Calculated properties

Formula; Functional; Remark; Result
surface reaction CH2OH_ads → CH2_ads + OH_ads over Ir(211); harmonic transition-state theory on RPBE//rev-vdW-DF2; -; "lg(k_fwd/s⁻¹) at 200 °C 9.5; lg(k_fwd/s⁻¹) at 300 °C 10.2; lg(k_fwd/s⁻¹) at 400 °C 10.7; log10 of the reverse rate constant in s⁻¹ at 300 °C, per site at unit coverages 1.6"
the reaction SiH2I* → SiHI* + H* on Mo(110); harmonic transition-state theory on r2SCAN+rVV10//rev-vdW-DF2; the same calculation in rev-vdW-DF2 missed its lab check on barriers; "lg(k_fwd/s⁻¹) at 200 °C 12.7; lg(k_fwd/s⁻¹) at 300 °C 12.9; lg(k_fwd/s⁻¹) at 400 °C 13.0; log10 of the reverse rate constant in s⁻¹ at 300 °C, per site at unit coverages 7.8"
the reaction cyclo[CH(O)CHCHCHCHCHCHCH]* + O* → cyclo[C(O)CHCHCHCHCHCHCH]* + OH* on Cu(111); harmonic transition-state theory on rev-vdW-DF2; this method missed its lab check on barriers; "log10 of the forward rate constant in s⁻¹ at 200 °C, per site at unit coverages 4.4; log10 of the forward rate constant in s⁻¹ at 300 °C, per site at unit coverages 6.0; log10 of the forward rate constant in s⁻¹ at 400 °C, per site at unit coverages 7.1; log10 of the reverse rate constant in s⁻¹ at 300 °C, per site at unit coverages -4.5"
SiHF* ⟶ SiH* + F* at the Si-terminated (011) facet of RhSi (MnP structure type, lattice constants b < a < c); harmonic transition-state theory on r2SCAN+rVV10//rev-vdW-DF2; the same calculation in rev-vdW-DF2 missed its lab check on barriers; "lg(k_fwd/s⁻¹) at 200 °C 7.2; lg(k_fwd/s⁻¹) at 300 °C 8.2; lg(k_fwd/s⁻¹) at 400 °C 8.8; log10 of the reverse rate constant in s⁻¹ at 300 °C, per site at unit coverages 7.8"
the reaction CH3NH* → CH2NH* + H* on Ru/Si-terminated CsCl-type RuSi(110); harmonic transition-state theory on r2SCAN+rVV10//rev-vdW-DF2; the same calculation in rev-vdW-DF2 missed its lab check on barriers; "lg(k_fwd/s⁻¹) at 200 °C 4.4; lg(k_fwd/s⁻¹) at 300 °C 5.8; lg(k_fwd/s⁻¹) at 400 °C 6.8; log10 of the reverse rate constant in s⁻¹ at 300 °C, per site at unit coverages 8.3"
NH* + O* -> OH* + N* step on the Ru(10-15) slab; harmonic transition-state theory on r2SCAN+rVV10//rev-vdW-DF2; the same calculation in rev-vdW-DF2 missed its lab check on barriers; "log10 of the forward rate constant in s⁻¹ at 200 °C, per site at unit coverages 6.4; log10 of the forward rate constant in s⁻¹ at 300 °C, per site at unit coverages 7.5; log10 of the forward rate constant in s⁻¹ at 400 °C, per site at unit coverages 8.3; log10 of the reverse rate constant in s⁻¹ at 300 °C, per site at unit coverages 7.9"
CH2CHCH2O(ads) → CH2CHCHO(ads) + H(ads) on the Rh(111) surface; harmonic transition-state theory on rev-vdW-DF2; this method missed its lab check on barriers; "lg(k_fwd/s⁻¹) at 200 °C 12.2; lg(k_fwd/s⁻¹) at 300 °C 12.3; lg(k_fwd/s⁻¹) at 400 °C 12.5; log10 of the reverse rate constant in s⁻¹ at 300 °C, per site at unit coverages 5.4"
reaction Mo(N(CH3)2)* → Mo* + N(CH3)2* on Si-terminated tetragonal MoSi2(112); harmonic transition-state theory on rev-vdW-DF2; "this method missed its lab check on barriers; the saddle has no imaginary mode on a rigid slab; the barrier may be too low, as DFT didn't follow the whole path"; "lg(k_fwd/s⁻¹) at 200 °C 2.4; lg(k_fwd/s⁻¹) at 300 °C 4.2; lg(k_fwd/s⁻¹) at 400 °C 5.5; log10 of the reverse rate constant in s⁻¹ at 300 °C, per site at unit coverages 5.9"